{"formula": "a single Ru adatom on Cu(111) with Al in a quarter of its top layer", "xc": "transition-state theory on RPBE with r²SCAN+rVV10's prefactor", "remark": "not checked against measurements; functionals disagree on its spin; the added element's arrangement is assumed", "k_hop per path along the easiest direction (T = 25 °C) [s⁻¹]": 4.1e+07, "k_hop per path along the easiest direction (T = 100 °C) [s⁻¹]": 3.6e+08, "k_hop per path along the easiest direction (T = 250 °C) [s⁻¹]": 4.3e+09, "k_hop per path along the easiest direction (T = 400 °C) [s⁻¹]": 1.7e+10}